Relaxed structures from a DFT study of these cases:
- a Si vacancy with added 3 H near the interface of nitrided SiO2 on 4H-SiC(11-20)
- a Si vacancy near the interface of nitrided SiO2 on 4H-SiC(11-20)

They can include metastable forms and reference structures, such as a clean host or a free molecule. Learned potentials proposed many of the starting structures, and made any amorphous part.

A periodic cell (C68H7N12O60Si106, charge -3), relaxed in r2SCAN:
253
Lattice="10.6618 0 0 0 10.0772 0 0.2082 1.0451 27.3764" pbc="T T T"
Si 2.627 0.163 0.632
C 2.721 2.114 0.584
Si 0.952 2.874 0.687
Si 9.938 5.376 0.705
Si 6.178 7.812 0.735
C 6.294 9.685 0.704
Si 8.005 0.391 0.756
Si 6.258 2.84 0.818
Si 4.579 5.272 0.8
Si 0.925 7.82 0.782
N 0.991 9.582 0.844
N 7.85 2.142 0.929
N 0.863 4.642 0.851
N 6.204 4.593 0.904
N 4.604 7.027 0.892
N 9.993 7.126 0.884
C 8.921 4.66 2.129
C 7.197 7.158 2.145
C 3.611 9.65 2.132
Si 0.075 0.23 2.188
Si 5.365 0.25 2.216
C 0.033 2.114 2.157
Si 3.567 2.739 2.234
Si 8.914 2.769 2.213
C 3.574 4.631 2.229
Si 1.813 5.256 2.222
Si 7.154 5.277 2.213
C 1.867 7.135 2.211
Si 3.639 7.749 2.224
Si 8.97 7.788 2.182
C 8.957 9.685 2.156
C 5.338 2.136 2.271
Si 2.711 0.203 3.721
Si 0.909 2.749 3.746
Si 9.82 5.267 3.741
C 9.828 7.171 3.736
Si 6.29 7.793 3.73
C 0.934 9.679 3.743
C 6.283 9.682 3.735
Si 8.07 0.243 3.752
C 2.688 2.107 3.757
C 8.059 2.141 3.769
Si 6.272 2.76 3.794
C 0.93 4.636 3.757
C 6.282 4.652 3.767
Si 4.489 5.272 3.772
C 4.516 7.163 3.759
Si 0.96 7.792 3.761
Si 0.059 0.229 5.289
Si 5.397 0.235 5.287
C 0.047 2.124 5.301
C 5.379 2.127 5.308
Si 3.602 2.744 5.302
Si 8.936 2.758 5.308
C 3.61 4.633 5.297
C 8.938 4.642 5.283
Si 1.832 5.271 5.284
Si 7.167 5.273 5.298
C 1.845 7.162 5.279
C 7.179 7.17 5.259
Si 3.619 7.794 5.279
Si 8.955 7.796 5.281
C 3.616 9.681 5.268
C 8.947 9.681 5.278
C 2.716 2.128 6.839
C 8.049 2.13 6.849
Si 0.945 2.753 6.837
Si 6.272 2.759 6.838
C 0.953 4.64 6.826
C 6.282 4.644 6.834
Si 4.508 5.269 6.831
Si 9.84 5.278 6.817
C 4.512 7.168 6.813
C 9.845 7.167 6.808
Si 0.956 7.795 6.811
Si 6.287 7.799 6.805
C 0.956 9.681 6.831
C 6.283 9.682 6.816
Si 2.729 10.316 6.826
Si 8.056 10.312 6.823
C 1.858 7.167 8.338
C 7.182 7.17 8.326
Si 8.957 7.795 8.339
C 5.385 2.129 8.37
C 10.716 2.128 8.373
Si 3.61 2.758 8.373
Si 8.943 2.753 8.386
C 3.62 4.644 8.369
C 8.955 4.642 8.36
Si 1.846 5.271 8.358
Si 7.178 5.281 8.357
Si 3.635 7.798 8.357
C 3.622 9.684 8.359
C 8.955 9.682 8.359
Si 0.07 10.313 8.374
Si 5.399 10.31 8.357
C 2.719 2.13 9.921
C 8.05 2.13 9.926
Si 0.943 2.75 9.905
Si 6.273 2.761 9.902
C 0.955 4.637 9.897
C 6.293 4.646 9.899
Si 4.518 5.281 9.897
Si 9.844 5.269 9.894
C 4.524 7.175 9.902
C 9.868 7.165 9.862
Si 0.97 7.794 9.871
Si 6.303 7.804 9.864
C 0.962 9.68 9.922
C 6.293 9.687 9.887
Si 2.736 10.311 9.906
Si 8.065 10.313 9.908
C 7.267 7.139 11.32
C 10.721 2.119 11.449
C 5.383 2.163 11.421
Si 3.611 2.764 11.45
C 3.634 4.65 11.437
C 8.948 4.628 11.444
Si 1.851 5.267 11.416
Si 7.176 5.274 11.436
C 1.847 7.171 11.4
Si 3.62 7.806 11.43
Si 9.004 7.799 11.396
C 8.956 9.685 11.446
Si 8.936 2.741 11.47
C 3.623 9.698 11.452
Si 5.437 10.315 11.451
Si 10.726 10.299 11.469
H 6.824 7.618 12.191
Si 9.861 5.278 12.945
C 9.894 7.162 12.948
C 2.681 2.141 13.041
Si 0.912 2.716 13.003
Si 6.263 2.754 12.986
C 0.948 4.622 12.974
C 6.29 4.678 13.032
Si 4.493 5.282 12.991
C 4.43 7.143 13.011
H 5.422 7.585 12.989
Si 0.997 7.781 12.957
C 6.3 9.808 12.952
Si 2.723 10.334 12.993
Si 8.034 10.275 13.01
C 8.057 2.137 13.055
C 0.967 9.671 13.079
N 10.61 2.002 14.338
N 5.232 2.174 14.297
N 3.505 4.622 14.323
N 1.98 7.101 14.262
Si 5.375 10.457 14.322
Si 1.9 5.357 14.398
H 6.675 7.677 14.402
N 9.034 9.572 14.369
Si 9.024 2.76 14.528
Si 3.656 2.873 14.461
Si 7.272 5.341 14.499
Si 3.552 7.834 14.471
Si 9.02 7.813 14.465
C 3.657 9.695 14.484
Si 10.613 10.328 14.545
C 9.039 4.663 14.56
N 7.464 7.064 14.57
H 3.148 10.073 15.38
O 6.322 10.127 15.606
O 0.977 5.085 15.747
O 9.847 7.119 15.737
H 8.458 2.276 15.812
O 6.464 4.812 15.822
Si 10.05 5.494 15.897
O 4.172 7.326 15.909
O 3.124 2.52 16.001
O 0.46 9.912 16.095
O 4.146 4.675 17.159
Si 5.739 5.013 17.219
Si 6.389 10.006 17.165
Si 3.323 3.31 17.402
O 9.578 5.071 17.408
Si 4.646 7.575 17.418
O 7.779 9.334 17.596
O 5.847 6.536 17.746
O 5.158 9.088 17.668
Si 0.539 9.967 17.709
O 6.413 1.381 17.838
O 1.903 3.575 18.11
O 0.399 1.429 18.169
O 6.384 3.988 18.294
O 1.957 9.421 18.285
O 4.201 2.482 18.51
O 3.446 7.32 18.484
O 10.087 9.147 18.588
Si 5.805 2.549 18.732
Si 0.949 2.659 19.032
Si 9.894 5.026 18.978
Si 8.53 9.286 19.009
O 0.459 6.038 19.334
Si 2.759 8.497 19.343
O 10.325 3.541 19.461
O 7.899 8.03 19.811
O 8.639 5.499 19.905
O 8.261 10.589 19.955
O 3.943 9.319 20.073
O 1.812 2.168 20.309
O 6.271 2.32 20.254
O 1.808 7.898 20.52
Si 0.675 6.782 20.755
Si 8.447 6.865 20.771
Si 7.197 1.202 20.969
O 9.915 7.404 21.239
Si 4.558 9.773 21.489
O 6.145 10.14 21.476
Si 2.347 1.831 21.779
O 3.742 1.032 21.864
O 1.042 5.709 21.919
O 7.475 6.621 22.03
O 8.057 1.963 22.117
O 1.17 0.966 22.49
O 4.303 8.569 22.534
O 2.651 3.158 22.66
O 9.693 4.106 22.651
O 7.01 4.219 22.926
Si 8.331 3.273 23.042
Si 0.183 5.151 23.184
Si 6.844 5.795 23.292
O 5.303 6.299 23.538
Si 4.933 7.873 23.851
O 10.166 6.361 23.977
O 6.386 8.521 24.056
Si 1.014 10.832 24.091
Si 2.318 3.385 24.235
O 1.209 4.545 24.261
O 10.121 10.717 24.436
O 1.908 9.578 24.523
O 8.579 2.782 24.567
O 7.688 5.975 24.664
O 1.628 2.055 24.834
O 8.87 8.254 25.039
O 7.552 10.519 24.984
O 3.605 3.727 25.117
Si 9.09 6.656 25.137
O 3.988 8.207 25.124
Si 8.882 1.327 25.208
Si 7.416 8.933 25.212
Si 2.838 9.16 25.793
O 9.524 6.111 26.582
O 6.885 8.403 26.622
O 3.377 10.478 26.613
Si 4.043 3.977 26.667
O 9.148 1.31 26.782
O 5.6 3.46 26.845
H 0.426 3.6 26.818
O 4.112 5.611 26.845
O 1.862 8.343 26.78
H 5.961 11.087 27.196

A periodic cell (C68H7N12O60Si106, charge -1), relaxed in r2SCAN:
253
Lattice="10.6618 0 0 0 10.0772 0 0.2082 1.0451 27.3764" pbc="T T T"
Si 2.636 0.174 0.602
C 2.724 2.135 0.56
Si 0.948 2.886 0.639
Si 8.016 0.406 0.731
Si 9.951 5.39 0.686
Si 6.198 7.821 0.712
C 6.303 9.694 0.699
Si 6.268 2.858 0.784
N 0.877 4.649 0.85
Si 4.589 5.291 0.779
Si 0.936 7.845 0.775
N 1.006 9.61 0.846
N 7.855 2.157 0.905
N 6.213 4.612 0.893
N 4.623 7.044 0.9
N 10.009 7.142 0.894
C 0.042 2.133 2.131
C 8.934 4.673 2.122
C 7.206 7.177 2.145
C 3.62 9.665 2.125
Si 0.077 0.244 2.173
Si 5.377 0.269 2.202
C 5.348 2.152 2.242
Si 3.584 2.751 2.206
Si 8.912 2.783 2.179
C 3.583 4.647 2.217
Si 1.82 5.278 2.206
Si 7.164 5.29 2.2
C 1.875 7.159 2.218
Si 3.647 7.758 2.21
Si 8.98 7.804 2.183
C 8.963 9.706 2.155
Si 2.72 0.225 3.715
Si 8.07 0.255 3.739
C 2.694 2.124 3.724
C 8.065 2.158 3.749
Si 0.919 2.759 3.727
C 0.935 4.651 3.746
Si 9.822 5.29 3.732
C 9.831 7.191 3.746
Si 6.3 7.805 3.732
C 0.939 9.693 3.737
C 6.287 9.698 3.724
Si 6.272 2.774 3.767
C 6.286 4.668 3.756
Si 4.495 5.281 3.765
C 4.518 7.182 3.761
Si 0.958 7.8 3.758
Si 0.061 0.246 5.287
Si 5.396 0.247 5.276
C 0.051 2.14 5.273
C 5.382 2.143 5.286
Si 3.601 2.758 5.279
Si 8.939 2.77 5.295
C 3.605 4.648 5.287
C 8.94 4.659 5.273
Si 1.827 5.28 5.29
Si 7.164 5.292 5.295
C 1.842 7.178 5.284
C 7.177 7.185 5.262
Si 3.622 7.803 5.293
Si 8.951 7.806 5.29
C 3.616 9.693 5.26
C 8.947 9.696 5.276
C 2.718 2.139 6.817
C 8.05 2.146 6.828
Si 0.941 2.765 6.822
Si 6.272 2.771 6.83
C 0.942 4.653 6.821
C 6.277 4.659 6.825
Si 4.5 5.285 6.83
Si 9.829 5.291 6.826
C 4.508 7.18 6.819
C 9.838 7.184 6.819
Si 0.952 7.802 6.827
Si 6.285 7.807 6.81
C 0.949 9.693 6.824
C 6.279 9.696 6.805
Si 2.725 10.322 6.819
Si 8.056 10.327 6.827
C 1.852 7.18 8.346
C 7.163 7.192 8.323
C 5.384 2.141 8.353
C 10.714 2.141 8.356
Si 3.611 2.766 8.366
Si 8.937 2.771 8.377
C 3.609 4.654 8.358
C 8.938 4.659 8.361
Si 1.834 5.286 8.363
Si 7.161 5.305 8.374
Si 3.627 7.802 8.367
Si 8.942 7.801 8.368
C 3.616 9.693 8.353
C 8.946 9.695 8.36
Si 5.397 10.322 8.355
Si 10.72 10.323 8.375
C 2.715 2.138 9.905
C 8.046 2.146 9.913
Si 0.936 2.761 9.903
Si 6.27 2.784 9.894
C 0.94 4.649 9.891
C 6.273 4.656 9.899
Si 4.508 5.288 9.9
Si 9.822 5.297 9.91
C 4.514 7.182 9.899
C 9.862 7.188 9.884
Si 0.956 7.8 9.884
Si 6.318 7.789 9.933
C 0.954 9.691 9.916
C 6.283 9.697 9.878
Si 2.728 10.32 9.905
Si 8.056 10.325 9.91
C 7.243 7.145 11.326
C 10.714 2.13 11.437
C 5.382 2.177 11.421
Si 3.596 2.774 11.447
C 3.614 4.651 11.427
Si 1.835 5.275 11.423
Si 7.164 5.354 11.436
C 1.84 7.181 11.407
Si 3.622 7.797 11.434
Si 8.915 7.788 11.429
C 3.619 9.702 11.447
C 8.947 9.699 11.445
Si 5.403 10.358 11.396
Si 8.93 2.764 11.465
C 8.934 4.641 11.45
Si 10.718 10.308 11.47
H 5.511 7.365 12.871
C 6.298 9.861 12.943
C 2.675 2.146 13.033
C 8.04 2.153 13.048
Si 0.902 2.728 13.001
Si 6.261 2.8 12.985
C 0.937 4.631 12.972
C 6.275 4.685 13.031
Si 4.477 5.274 12.992
Si 9.845 5.289 12.953
C 4.452 7.131 12.999
C 9.879 7.171 12.961
Si 0.987 7.784 12.97
H 6.305 8.772 12.957
Si 2.71 10.338 12.992
Si 8.091 10.323 13.009
C 0.957 9.677 13.074
N 10.596 2.01 14.324
N 5.23 2.173 14.281
N 3.492 4.618 14.318
N 2.004 7.105 14.251
Si 1.893 5.365 14.403
N 9.024 9.586 14.364
Si 5.34 10.498 14.372
Si 9.017 2.778 14.536
Si 3.641 2.877 14.466
Si 7.257 5.347 14.51
Si 3.582 7.826 14.465
Si 9.009 7.815 14.48
C 3.653 9.695 14.474
C 9.027 4.675 14.56
N 7.456 7.068 14.61
Si 10.612 10.337 14.555
H 6.647 7.636 14.813
H 3.134 10.048 15.376
O 6.315 10.061 15.589
O 0.967 5.093 15.74
O 9.863 7.139 15.742
H 8.444 2.274 15.807
O 6.439 4.811 15.817
Si 10.042 5.51 15.91
O 4.215 7.338 15.897
O 3.132 2.51 15.998
O 0.461 9.912 16.084
O 4.138 4.672 17.154
Si 5.73 5.01 17.228
Si 6.393 10 17.167
Si 3.319 3.305 17.408
O 9.561 5.072 17.404
Si 4.649 7.576 17.428
O 7.787 9.338 17.585
O 5.848 6.535 17.747
O 5.161 9.091 17.674
Si 0.539 9.962 17.709
O 6.406 1.401 17.773
O 1.891 3.565 18.093
O 0.382 1.425 18.151
O 6.382 3.985 18.292
O 1.963 9.427 18.27
O 4.201 2.474 18.505
O 3.433 7.319 18.465
O 10.09 9.13 18.573
Si 5.807 2.541 18.718
Si 0.936 2.651 19.02
Si 9.881 5.02 18.979
Si 8.536 9.273 19.004
O 0.446 6.033 19.323
Si 2.752 8.497 19.336
O 10.314 3.533 19.45
O 7.894 8.016 19.794
O 8.626 5.487 19.906
O 8.268 10.575 19.948
O 3.944 9.304 20.069
O 6.278 2.292 20.23
O 1.807 2.153 20.288
O 1.795 7.901 20.504
Si 0.667 6.781 20.742
Si 8.439 6.858 20.765
Si 7.203 1.185 20.963
O 9.906 7.395 21.234
Si 4.562 9.767 21.48
O 6.15 10.125 21.472
O 3.749 1.031 21.848
Si 2.353 1.825 21.754
O 1.045 5.707 21.905
O 7.469 6.622 22.03
O 8.053 1.956 22.114
O 1.18 0.963 22.479
O 4.299 8.575 22.541
O 2.652 3.158 22.632
O 9.688 4.109 22.637
O 7.008 4.215 22.934
Si 8.33 3.271 23.029
Si 0.184 5.149 23.162
Si 6.845 5.793 23.29
O 5.308 6.301 23.554
Si 4.942 7.877 23.845
O 10.179 6.359 23.971
O 6.396 8.528 24.052
Si 1.03 10.836 24.076
Si 2.32 3.387 24.2
O 1.204 4.536 24.247
O 10.141 10.714 24.441
O 1.92 9.581 24.524
O 8.592 2.784 24.559
O 7.693 5.979 24.667
O 1.653 2.053 24.825
O 8.888 8.257 25.04
O 7.565 10.523 25.001
O 3.606 3.747 25.089
Si 9.1 6.657 25.117
O 4.014 8.218 25.139
Si 8.899 1.332 25.193
Si 7.434 8.934 25.195
Si 2.858 9.171 25.777
Si 4.046 3.997 26.624
O 9.54 6.125 26.579
O 6.906 8.404 26.618
O 3.398 10.493 26.612
O 9.168 1.319 26.777
O 5.6 3.48 26.826
H 0.416 3.621 26.778
O 4.115 5.626 26.841
O 1.889 8.369 26.794
H 5.973 11.088 27.185

A periodic cell (C68H7N12O60Si106, charge -1), relaxed in r2SCAN:
253
Lattice="10.6618 0 0 0 10.0772 0 0.2082 1.0451 27.3764" pbc="T T T"
Si 2.635 0.171 0.6
C 2.722 2.132 0.561
Si 0.946 2.882 0.637
Si 8.015 0.403 0.729
Si 9.95 5.388 0.682
Si 6.196 7.818 0.711
C 6.302 9.692 0.7
Si 6.265 2.855 0.783
N 0.875 4.646 0.849
Si 4.587 5.288 0.778
Si 0.935 7.843 0.771
N 1.004 9.607 0.847
N 7.852 2.154 0.906
N 6.211 4.608 0.893
N 4.622 7.041 0.903
N 10.009 7.139 0.894
C 0.039 2.13 2.13
C 8.933 4.67 2.121
C 7.204 7.173 2.148
C 3.617 9.661 2.126
Si 0.074 0.24 2.171
Si 5.375 0.265 2.201
C 5.346 2.149 2.242
Si 3.581 2.747 2.204
Si 8.91 2.779 2.177
C 3.581 4.644 2.217
Si 1.818 5.275 2.204
Si 7.163 5.286 2.197
C 1.873 7.156 2.217
Si 3.645 7.755 2.209
Si 8.979 7.801 2.18
C 8.961 9.703 2.155
Si 2.718 0.221 3.713
Si 8.068 0.251 3.737
C 2.692 2.12 3.724
C 8.062 2.154 3.747
Si 0.916 2.754 3.724
C 0.933 4.647 3.745
Si 9.82 5.285 3.728
C 9.829 7.187 3.745
Si 6.297 7.801 3.733
C 0.937 9.689 3.737
C 6.285 9.694 3.725
Si 6.269 2.769 3.764
C 6.284 4.663 3.754
Si 4.493 5.276 3.764
C 4.516 7.178 3.763
Si 0.956 7.796 3.755
Si 0.059 0.242 5.286
Si 5.393 0.242 5.275
C 0.048 2.136 5.272
C 5.379 2.137 5.285
Si 3.598 2.753 5.278
Si 8.936 2.764 5.292
C 3.602 4.643 5.287
C 8.938 4.654 5.269
Si 1.825 5.275 5.287
Si 7.162 5.285 5.291
C 1.841 7.173 5.283
C 7.175 7.18 5.268
Si 3.619 7.799 5.293
Si 8.949 7.803 5.286
C 3.612 9.688 5.261
C 8.943 9.692 5.275
C 2.714 2.135 6.816
C 8.046 2.14 6.825
Si 0.937 2.759 6.821
Si 6.268 2.763 6.827
C 0.94 4.648 6.819
C 6.273 4.652 6.82
Si 4.496 5.279 6.829
Si 9.828 5.283 6.82
C 4.505 7.176 6.823
C 9.836 7.178 6.814
Si 0.951 7.799 6.824
Si 6.281 7.802 6.812
C 0.945 9.688 6.823
C 6.275 9.69 6.809
Si 2.721 10.318 6.818
Si 8.053 10.323 6.824
C 1.845 7.175 8.346
C 7.169 7.18 8.334
C 5.378 2.137 8.35
C 10.711 2.136 8.354
Si 3.603 2.761 8.368
Si 8.933 2.761 8.374
C 3.606 4.65 8.358
C 8.937 4.651 8.352
Si 1.83 5.28 8.362
Si 7.162 5.285 8.362
Si 3.618 7.8 8.368
Si 8.947 7.8 8.357
C 3.609 9.69 8.355
C 8.941 9.69 8.357
Si 5.387 10.322 8.355
Si 10.718 10.319 8.375
C 2.709 2.135 9.905
C 8.041 2.138 9.909
Si 0.931 2.756 9.905
Si 6.263 2.769 9.893
C 0.937 4.644 9.889
C 6.273 4.649 9.885
Si 4.5 5.282 9.904
Si 9.824 5.279 9.902
C 4.51 7.18 9.903
C 9.855 7.175 9.869
Si 0.958 7.796 9.887
Si 6.287 7.806 9.882
C 0.946 9.686 9.916
C 6.275 9.694 9.883
Si 2.72 10.318 9.911
Si 8.054 10.321 9.911
C 7.254 7.138 11.312
C 10.706 2.129 11.435
C 5.377 2.171 11.419
C 8.931 4.635 11.438
C 3.608 4.652 11.426
Si 1.828 5.273 11.429
Si 7.159 5.276 11.435
C 1.839 7.18 11.407
Si 3.616 7.803 11.45
Si 8.991 7.799 11.421
C 8.937 9.696 11.446
Si 5.39 10.351 11.415
Si 3.589 2.771 11.454
Si 8.924 2.754 11.468
C 3.608 9.703 11.451
Si 10.715 10.31 11.48
H 6.845 7.477 12.257
C 9.878 7.177 12.948
C 2.663 2.15 13.033
C 8.03 2.158 13.043
Si 0.888 2.728 13.01
Si 6.253 2.813 12.988
C 0.926 4.632 12.967
C 6.263 4.699 13.01
Si 4.463 5.281 13
Si 9.833 5.293 12.964
C 4.411 7.137 13.022
Si 0.972 7.788 12.975
C 6.281 9.876 12.966
Si 2.701 10.342 13.006
Si 8.08 10.327 13.034
H 5.458 7.401 13.116
C 0.95 9.678 13.073
H 6.257 8.812 13.191
N 10.584 2.003 14.32
N 5.209 2.208 14.272
N 3.47 4.628 14.315
N 1.964 7.116 14.258
Si 1.868 5.375 14.411
N 7.374 7.115 14.448
N 9.011 9.588 14.356
Si 5.33 10.536 14.395
Si 9.007 2.789 14.542
Si 3.622 2.894 14.471
Si 7.254 5.453 14.49
Si 3.542 7.829 14.496
Si 8.895 7.79 14.471
C 3.648 9.704 14.489
C 9.018 4.668 14.552
Si 10.589 10.327 14.559
H 3.122 10.064 15.384
O 6.324 10.179 15.607
O 0.943 5.106 15.742
O 9.803 7.141 15.729
H 8.429 2.272 15.803
O 6.452 4.814 15.779
Si 10.008 5.521 15.9
O 4.113 7.319 15.93
O 3.123 2.514 16
O 0.454 9.909 16.081
O 4.155 4.668 17.132
Si 5.751 5.009 17.19
Si 6.4 10.001 17.172
Si 3.329 3.314 17.409
O 9.55 5.076 17.403
Si 4.652 7.563 17.424
O 5.161 9.082 17.639
O 7.793 9.333 17.583
O 5.859 6.529 17.722
Si 0.544 9.957 17.706
O 6.414 1.37 17.85
O 0.414 1.425 18.145
O 1.902 3.58 18.096
O 6.399 3.981 18.26
O 1.965 9.397 18.251
O 4.209 2.488 18.509
O 3.472 7.31 18.509
O 10.094 9.144 18.584
Si 5.816 2.556 18.73
Si 0.946 2.659 19.014
Si 9.88 5.023 18.973
Si 8.536 9.284 19.005
O 0.447 6.034 19.323
Si 2.761 8.494 19.337
O 10.318 3.534 19.44
O 7.899 8.028 19.803
O 8.63 5.49 19.91
O 8.267 10.587 19.949
O 3.932 9.34 20.066
O 1.812 2.163 20.288
O 6.289 2.338 20.252
O 1.8 7.904 20.508
Si 0.672 6.783 20.74
Si 8.444 6.863 20.764
Si 7.204 1.206 20.96
O 9.912 7.395 21.238
Si 4.56 9.786 21.476
O 6.146 10.147 21.465
Si 2.351 1.835 21.754
O 3.746 1.042 21.869
O 1.05 5.711 21.907
O 7.476 6.626 22.032
O 8.06 1.958 22.124
O 1.175 0.974 22.478
O 4.305 8.583 22.531
O 2.643 3.17 22.633
O 9.69 4.114 22.646
O 7.01 4.219 22.941
Si 8.332 3.275 23.033
Si 0.187 5.156 23.163
Si 6.847 5.798 23.286
O 5.31 6.307 23.551
Si 4.944 7.884 23.834
O 10.181 6.367 23.973
O 6.396 8.535 24.053
Si 1.025 10.842 24.072
Si 2.313 3.392 24.199
O 1.202 4.545 24.256
O 10.138 10.715 24.443
O 1.915 9.587 24.523
O 8.592 2.789 24.567
O 7.691 5.987 24.668
O 1.647 2.058 24.827
O 8.888 8.262 25.048
O 7.562 10.526 25.013
O 3.603 3.745 25.089
Si 9.099 6.661 25.114
O 4.012 8.222 25.131
Si 8.897 1.335 25.194
Si 7.433 8.937 25.196
Si 2.856 9.172 25.77
Si 4.043 3.995 26.621
O 9.537 6.125 26.578
O 6.904 8.402 26.619
O 3.397 10.492 26.612
O 9.17 1.32 26.78
O 5.596 3.476 26.827
H 0.413 3.618 26.777
O 4.113 5.623 26.842
O 1.891 8.368 26.792
H 5.971 11.084 27.186
